Simulation summary

Within LAK on r2SCAN geometries, an O atom (neighbours Zn at 2.02 Å (which has 3 O), In at 2.14 Å (5 O), In at 2.26 Å (5 O), In at 2.30 Å (6 O); 2.39 Å from the defect) at an O vacancy holding one H (charge +1; as H on metal; the missing O was bonded to 1 In and 2 Zn; nearest metals Zn at 1.5 Å, Zn at 1.6 Å, In at 2.5 Å, Ga at 2.9 Å and Zn at 3.4 Å) in low-density amorphous InGaZnO4 (5.53 g/cm³) (remark: such values missed their lab check; a learned potential made the glass; the sign means little, as η is near 1) is found to have a C_Q(¹⁷O) of 1.78 MHz and an asymmetry parameter η of the electric field gradient tensor of 0.82.